Q: What does DFT-r2SCAN give for ZnNb4S8 in P6_3/mmc?
A: The ρ_calc is 4.76 g/cm^3, the signed distance to the hull of all other phases (positive above) is 12 meV atom⁻¹, the cohesive energy per atom is 5.14 eV/atom and the density of states at the Fermi energy is 0.32 per eV per atom.

Task: estimate the DFT-r2SCAN result for RbNbB2O6 in Pna21.
Answer: formation energy per atom -2.71 eV/atom